{"compound": "Si-terminated MnP-type RhSi(011) with one Si atom replaced by I at a depth of 1.4 Å", "system": "lattice parameters b < a < c", "method": "RPBE on rescaled rev-vdW-DF2 geometries", "remark": "the same calculation in rev-vdW-DF2 missed its lab check on pure metals; metastable, as the impurity lies over 1 eV lower away from the site", "substitution energy of I for Si (I referenced to gas-phase HI minus ½ H2, Si to solid Si) [eV]": 3.39}